Within r²SCAN, CuSn(BO3)2 (P-1) is found to have an elastic constant (C24) of -17.8 GPa, an elastic constant (C25) of 19.2 GPa, an elastic constant (C26) of 10.9 GPa, an elastic constant (C34) of -29.4 GPa, an elastic constant (C35) of 12.9 GPa and an elastic constant (C36) of 2.6 GPa.